DFT results

vdW-DF2 run on AsH₃/Ni(111), clean surface, molecular adsorbate, areal density 1.20 nm⁻² (remark: at best metastable, as a reacted form is lower in r2SCAN+rVV10) finished: shortest As_ads–Ni_surf bond distance = 2.40 Å